Calculated properties

When In2Mn2N3Cl3 in P-6m2 is calculated with PBE, the net spin moment is 0.67 μB per atom.
We ran PET-OMat-S (machine-learned potential) on tungsten vanadium oxide (WVO4) in P2_1/c, No. 14 (+0.8% biaxial strain in the (010) plane) and found that its average volume per atom is 11.6 Å3/atom.
When P2TaNbO8 in I-4m2 is calculated with MACE-MPA-0 (machine-learned potential), the frequency of the lowest Γ-point optical mode (negative values denote imaginary frequencies) is -32.13 cm-1.
When molybdenum rhenium sulfide (MoReS6) in P4/m, No. 83 (at 8 GPa) is calculated with PBEsol, the unit-cell parameter a is 5.842 angstrom, the lattice constant c is 4.481 angstrom, the ρ is 5.152 g/cm^3, the mean nearest-neighbour distance is 2.150 angstrom, the shortest Mo–neighbor distance in the first coordination shell is 2.241 angstrom and the largest Mo–ligand distance in the first coordination shell is 2.308 angstrom.